{"formula": "HgH₂PO₄", "sg": "P2₁/c", "xc": "r²SCAN+rVV10", "magnetization M [μB per atom]": 0.00}